Simulation summary

With r2SCAN+rVV10, we obtain for a (001)-oriented surface of MgFeF$_{4}$ (C2/c) (7.1 Å film) (remark: doubtful: it includes the strain energy of another functional's geometry) a surface energy per unit area of 0.77 J/m2.

With LDA, we obtain for a (110)-oriented surface of Y$_{5}$RhAu$_{4}$ (P4/mmm) (5.0 Å film) (remark: doubtful: it includes the strain energy of another functional's geometry) a surface energy per unit area of 1.35 J/m2.

With PBEsol, we obtain for a (101)-oriented surface of Co$_{5}$Ga$_{4}$Al (P4/mmm) (5.6 Å film) a surface energy per unit area of 2.58 J/m2.

With HSE06, we obtain for a (010)-oriented surface of Y$_{3}$GeTe$_{2}$ (C2/m) (6.3 Å film) (remark: doubtful: it includes the strain energy of another functional's geometry) a surface energy per unit area of 1.39 J/m2.

With MACE-MPA-0 (machine-learned potential), we obtain for a (110)-oriented surface of CsKPdH$_{2}$ (I4mm) (6.0 Å film) a surface energy per unit area of 0.21 J/m2.

Calculations on a (100)-oriented surface of BaH$_{2}$TeO$_{2}$F$_{4}$ (Pmn2$_{1}$) (12.3 Å film) with r2SCAN yield a surface energy per unit area of 0.22 J/m2.

With r2SCAN, we obtain for a (001)-oriented surface of YbPdZn (Pnma) (7.8 Å film) a surface energy per unit area of 1.24 J/m2.

With LDA, we obtain for a (010)-oriented surface of La$_{2}$C$_{2}$O (C2/c) (4.3 Å film) (remark: doubtful: it includes the strain energy of another functional's geometry) a surface energy per unit area of 0.99 J/m2.